crystal; space group; system; theory; result
BaAuGaGe2; I-4m2; 197Au Mössbauer spectrum; r2SCAN; "Mössbauer quadrupole splitting of gold -0.75 mm/s; EFG tensor eigenvalue Vzz for Au -7.03 ×10²¹ V/m²; ηQ(Au) 0.00"
Sc5Fe2Cu; I4/mcm; -; r2SCAN; mean spins by Hirshfeld partitioning (Fe) 2.05 μB